DFT results

(10-11) HfMn₆Sn₆ surface in P6/mmm, 8.2 Å film
functional: DFT-PBEsol
total magnetic moment per atom: 1.10 μ_B/atom

AlC₂GeTi₄ in P-6m2, As substituting for Ge (As_Ge), 1 in 4
functional: PET-MAD-S 1.6 (machine-learned potential)
substitution energy E_sub: -0.44 eV

BiInS in C2/m
functional: MS-PBEl
electron effective mass m*: 0.14 m_0

MnRh3Ga2 in P-3m1, (11-20) surface, 4.2 Å film
functional: HSEsol
remark: doubtful: it includes the strain energy of another functional's geometry
E_surf: 2.16 J/m2

S₃TeW₂ in P2/m, sheet, 3 layers
functional: r²SCAN+D3(BJ)-ATM+SOC
computed bandgap energy: 0.88 eV

IrNiSe4 in C2/m, sheet, 2 layers
functional: rev-vdW-DF2
computed bandgap energy: 0.00 eV

rhombohedral elemental bismuth in R-3m, substitutional Be impurity (Be_Bi), 1 in 32
functional: DFT-HSE06
remark: doubtful
substitution energy E_sub: 1.76 eV

Ba₄LiO₁₂Ta₃ in Im-3m, neutral interstitial H (Hᵢ), 40-atom cell, from the pure elements
functional: DFT-r2SCAN
ΔEf: 1.47 eV